DFT results

Bi2Se2Te, 2D sheet, bilayer, parallel stacking, Se over Bi; LAK; ionization energy: 5.8 eV
WSeTe, sheet, two layers, turned 180°, Te over W; HSE; calculated smallest direct gap: 1.404 eV
lead monoselenide, 2D sheet, parallel-stacked bilayer with Pb in the hollow position; HSE06@PBE; calculated band gap: 0.6 eV
InGaSSe, 2D sheet, parallel-stacked bilayer with Se in the hollow position; HSE06@PBE; calculated smallest direct gap: 1.950 eV